Computed values

According to HSE, HgZnSTe in I2_12_12_1 (+1.5% [001] uniaxial strain) has a computed smallest direct gap of 1.147 eV.